{"compound": "H3C–Si(CH2)–NH–Si–H dimer under +1.5% strain", "method": "VASP (PBE, half hole)", "ΔBE(N 1s) [eV]": -0.70, "right-atom Si 2p core level shift [eV]": 0.93}
{"compound": "CH2-bridged silicon dimer with NC (left) and F (right) terminations at +1.5% strain", "method": "VASP (PBE, half hole)", "ΔBE(N 1s) [eV]": -1.08, "right-atom Si 2p core level shift [eV]": 1.16}
{"compound": "F–Si(NH)–S–Si(O)–Cl dimers", "method": "VASP (PBE, initial state)", "ΔBE(N 1s) [eV]": -0.82, "Si 2p XPS shift of the left-hand atom [eV]": 0.75, "right-atom Si 2p core level shift [eV]": 1.16}
{"compound": "oxygen-bridged dimer H2N–Si(NH)–O–Si–H on a surface strained by +1.5%", "method": "VASP (PBE, half hole)", "ΔBE(N 1s) [eV]": 0.41, "Si 2p XPS shift of the left-hand atom [eV]": 1.62, "right-atom Si 2p core level shift [eV]": 1.22}
{"compound": "+1%-strained, O-bridged dimer structure HO–Si–O–Si–CN", "method": "r2SCAN ΔSCF with a full core hole", "ΔBE(N 1s) [eV]": -0.84, "Si 2p XPS shift of the left-hand atom [eV]": 1.32}
{"compound": "F–Si(NH)–NH–Si–CN dimer", "method": "VASP (PBE, half hole)", "ΔBE(N 1s) [eV]": -0.77, "Si 2p XPS shift of the left-hand atom [eV]": 1.57, "right-atom Si 2p core level shift [eV]": 1.25}
{"compound": "F–Si(NH)–S–Si–CN dimers", "method": "VASP (PBE, initial state)", "ΔBE(N 1s) [eV]": -0.71, "Si 2p XPS shift of the left-hand atom [eV]": 0.56, "right-atom Si 2p core level shift [eV]": 0.65}
{"compound": "sulfur-bridged silicon dimer terminated by NC– (left) and –F (right)", "method": "VASP (PBE, initial state)", "ΔBE(N 1s) [eV]": -0.99, "right-atom Si 2p core level shift [eV]": 0.78}
{"compound": "H3C–Si–NH–Si–OCH3 dimers at +1.5% strain", "method": "VASP (PBE, half hole)", "ΔBE(N 1s) [eV]": -1.00, "right-atom Si 2p core level shift [eV]": 1.38}
{"compound": "H2N-Si(O)-O-Si-NH2 dimer model with −1% imposed strain", "method": "VASP (PBE, initial state)", "ΔBE(N 1s) [eV]": -0.02, "Si 2p XPS shift of the left-hand atom [eV]": 0.81}
{"compound": "H2N–Si–Si(CH2)–Br dimers at +2% strain", "method": "r2SCAN ΔSCF with a full core hole", "ΔBE(N 1s) [eV]": -0.39}
{"compound": "H2N–Si–Si–CH3 surface dimer under +0.5% strain", "method": "VASP (PBE, half hole)", "ΔBE(N 1s) [eV]": 0.04, "Si 2p XPS shift of the left-hand atom [eV]": 0.68, "right-atom Si 2p core level shift [eV]": 0.34}